DFT results

Compound	Case	Functional	Remark	Solution energy (taking up HF and NH3 and giving off H2O) [eV per N]
a free-standing (001) film of 6 cation layers cut from polar orthorhombic (Pca21) HfO2	polar axis c, 1×2 cell, with 2 × (OH⁻ added on the positive face and H⁺ added on the negative face), doped with 1 N for O and 1 F for O per 52 Å² cell, dopants in the outermost cation layer at the polarization's positive face	r2SCAN+rVV10	not checked against measurements; includes a lasting rearrangement of the host	0.695